Calculated properties

When AgB2Li (R3m) is calculated with anisotropic Eliashberg theory in r²SCAN, the superconducting temperature by anisotropic Eliashberg theory in r2SCAN is 47.0 K.

When Al2S4Zn (R-3m) is calculated with r²SCAN, the energy of formation is -1.10 eV/atom.

We ran r²SCAN, for the best-conducting or the mean polarisation on CaMg2Pd2 (I4/mmm) and found that its energy of the lowest plasmon for the best-conducting or the mean polarisation is 7.95 eV.

When CuGaS4Zn2 (Pmn21) is calculated with r²SCAN, the net moment is 0.00 μB/atom.

When Ag2Se (P63/mmc) is calculated with r²SCAN+rVV10, the energy of formation is -0.02 eV/atom. Experimentally, Ag2Se (P212121) has a formation enthalpy of -38 kJ/mol, or -0.131 eV/atom (298 K).

When CuRb2S4Ta (Fddd) is calculated with DD-r²SCANH with spin-orbit coupling, the computed band gap is 3.88 eV.

We ran r²SCAN+rVV10 on MoO3·H2O (Cmc21) and found that its computed band gap is 1.90 eV.

We ran r²SCAN on AuGa (Pnma) and found that its density is 12.48 g/cm³, its energy above competing phases is -19 meV/atom, its cohesive energy is 3.35 eV/atom and its states at Fermi level is 0.24 per eV per atom.

When BeBr4Hg2I2 (C222) is calculated with rev-vdW-DF2, the net moment is 0.00 μB/atom.

We ran r²SCAN on GaSi3P (Cc) and found that its density is 3.06 g/cm³, its energy above competing phases is 102 meV/atom and its cohesive energy is 4.15 eV/atom.

When AuF6Hg2Sb (R-3) is calculated with r²SCAN+rVV10, the width of the clear window above the lowest plasmon is 0.00 eV, the width of the hyperbolic range of photon energy is 2.66 eV, the chroma C* is 17, the lightness L* is 84, the redness a* is -4 and the yellowness b* is 16.

When B2Ba3S6 (R-3c) is calculated with r²SCAN+rVV10 with independent particles and HSE06's gap, at 589 nm, the birefringence at 589 nm, if that lies below the direct gap is 0.331 and the refractive index at 589 nm, if that lies below the direct gap is 2.19.

When BaHgPSb (P4/nmm) is calculated with r²SCAN+rVV10, the width of the hyperbolic range of photon energy is 1.05 eV, the chroma C* is 11, the lightness L* is 68, the redness a* is 3, the yellowness b* is -10 and the least plasma energy over polarisations is 0.96 eV.

We ran r²SCAN+rVV10 on Cu3Te2Se (Pmmn) and found that its energy of formation is -0.10 eV/atom.

When NaPd2Tl3 (P6/mmm) is calculated with r²SCAN, the energy of formation is -0.09 eV/atom.

When Cs2F6GaNa (R-3m) is calculated with r²SCAN+rVV10, the computed band gap is 7.37 eV.

We ran r²SCAN on Be2KPt2 (I4/mmm) and found that its volume is 19.7 Å³/atom.

We ran r²SCAN, for one domain at 0 K on KTiO(BO3) (P3) and found that its size of the longitudinal piezoelectric coefficient d along c is 45.0 pC/N.

When BBrSe (Cc) is calculated with r²SCAN+rVV10, the volume is 25.3 Å³/atom.

When eta-MoC (P63/mmc) is calculated with r²SCAN, the density is 8.67 g/cm³, the energy above competing phases is 258 meV/atom, the cohesive energy is 6.52 eV/atom and the states at Fermi level is 0.36 per eV per atom. In experiments on MoC (γ, hexagonal, P-6m2), the density is 8.65 g/cm³.

When LiZnIn (Pmma) is calculated with r²SCAN, the volume is 17.9 Å³/atom.

We ran r²SCAN+rVV10 on Ge2K2O3 (R-3m) and found that its net moment is 0.00 μB/atom.

When LiS2Sc (Cmmm) is calculated with r²SCAN, the net moment is 0.00 μB/atom.

When Al2Ge2La (P-3m1) is calculated with GGA-PBEsol, the phonon-limited resistivity at 300 K is 21.8 μΩ cm.

When Ni2Se3Tl (R-3m) is calculated with HSE, the computed band gap is 0.83 eV.

We ran r²SCAN+rVV10 on PdNb2S6 (C2/m) and found that its volume is 19.4 Å³/atom.

When Li4O4Si (P42/m) is calculated with r²SCAN (remark: without LO-TO splitting), the top optical phonon is 952 cm-1.

When OsPZr (Pnma) is calculated with r²SCAN, the width of the hyperbolic range of photon energy is 0.00 eV, the chroma C* is 2, the lightness L* is 76, the redness a* is 1, the yellowness b* is 2 and the least plasma energy over polarisations is 2.69 eV.

When ordered Cs0.5Na0.5Hg2 (P6/mmm) is calculated with r²SCAN, the volume is 32.7 Å³/atom.

When ordered Ba0.5Sr0.5AuSb (P-6m2) is calculated with GGA-PBEsol, the logarithmic mean energy of the phonons that couple, with spin-orbit coupling is 8.4 meV and the product of λ and the phonons' mean square energy, with spin-orbit coupling is 17 meV².

When NiScSi3 (Cmmm) is calculated with r²SCAN+rVV10, the energy of formation is -0.66 eV/atom.

We ran r²SCAN+rVV10 on BaSe2 (I4/mcm) and found that its density is 5.25 g/cm³, its energy above competing phases is 12 meV/atom and its cohesive energy is 4.17 eV/atom. When BaSe2 (ThC2 type, C2/c) is measured, the density is 4.94 g/cm³ (X-ray diffraction).